First-principles data

hexagonal NiNbB (P-62m), Fe replacing Ni, 1 in 9 by r2SCAN+rVV10 => substitution energy 0.14 eV
monoclinic Ta4Hf2C5 (C2/m), Si replacing C (next to 6 Hf), 1 in 15 by rev-vdW-DF2 (remark: doubtful: it includes the strain energy of another functional's geometry) => substitution energy 1.59 eV
monoclinic Ta2TiMgO8 (C2), Al replacing Ti, 1 in 4 by HSE06 (remark: doubtful: it includes the strain energy of another functional's geometry) => substitution energy 3.74 eV
tetragonal HfCo2Si2 (I4/mmm), Na replacing Hf, 1 in 5 by r2SCAN+SOC => substitution energy 2.64 eV
Ba2GeSe4 (P21/m), Pb substituting for Ge, 1 in 4 by PET-OMat-S (machine-learned potential) => substitution energy 1.15 eV
K2NiF4-type Ca2SiO4 (I4/mmm), Ag substituting for Ca, 1 in 10 by rSCAN (remark: doubtful: it includes the strain energy of another functional's geometry) => substitution energy 7.69 eV
gamma-TiAl (P4/mmm), Gd substituting for Ti, 1 in 16 by PBEsol => substitution energy 0.96 eV
Hf2MnCo3 (P63/mmc), Zr substituting for Hf, 1 in 12 by r2SCAN (remark: not the ground state) => substitution energy 0.15 eV
MgO2 (Pa-3), Ni substituting for Mg, 1 in 16 by r2SCAN => substitution energy 3.48 eV
rhombohedral Ga2PtBa (R-3m), Sr replacing Ba, 1 in 8 by r2SCAN => substitution energy 0.07 eV
monoclinic ordered Zr0.5Ti0.5Te2 (P2/m), Fe replacing Ti, 1 in 4 by r2SCAN+rVV10 => substitution energy 2.85 eV
Mo2VSnS8 (P3m1), In substituting for Mo (site 1 of 2), 1 in 6 by vdW-DF-cx (remark: doubtful: it includes the strain energy of another functional's geometry) => substitution energy 4.15 eV
orthorhombic AgAu2Sr5 (Fmmm), In replacing Au, 1 in 8 by r2SCAN => substitution energy 0.97 eV
tetragonal Ga2AgLiS4 (I-4), Zn replacing Ag, 1 in 4 by vdW-DF-C09 (remark: doubtful: it includes the strain energy of another functional's geometry) => substitution energy 0.48 eV
monoclinic Sr4GeTeI2 (P2/m), As replacing Ge, 1 in 4 by r2SCAN+rVV10 => substitution energy -1.67 eV
high-temperature hexagonal barium aluminate, As replacing O (5-fold site), 1 in 24 by r2SCAN => substitution energy 7.29 eV